Computed values

According to PBE, the (100) surface of Zn2Al5 (C2/m) (9.4 Å film) has an average nearest-neighbour interatomic distance of 2.738 Å, a film thickness measured between the outermost atomic centers of 8.581 Å and a closest atom–atom distance of 2.692 Å.
At the WC level, a Ge atom occupying a Ga lattice site (Ge_Ga) (site 4 of 4) in InGa2N3 (P3m1) (25% Ge) (remark: doubtful) shows a cell spin magnetic moment of 0.007 Bohr magnetons and a maximum site-projected spin moment of 0.001 Bohr magnetons.
At the rSCAN level, platinum (Fm-3m) shows an isotropically averaged Drude plasma energy of 8.772 eV and a ρ_0λ averaged over transport directions of 3.619 10⁻¹⁶ Ω m². Experiment gives Pt (Fm-3m) a plasma energy of 6.6 eV (300 K, infrared Drude fit).
According to LDA, InAlO3 (R3) (remark: doubtful: it includes the strain energy of another functional's geometry) has a formation energy of -2.51 eV per atom.